Crystal  Case  Theory  Remark  Solution energy with chemical potentials set by H2O, hexagonal La2O3 and monoclinic ZrO2 [eV per La]
a free-standing (111) film of 6 cation layers cut from polar orthorhombic (Pca21) ZrO2  polar axis c, with 1 × (OH⁻ added on the positive face and H⁺ added on the negative face), doped with 1 La for Zr and 1 interstitial H per 46 Å² cell, dopants in the outermost cation layer at the polarization's positive face  PBEsol on r²SCAN+rVV10 geometries  not checked against measurements  -2.048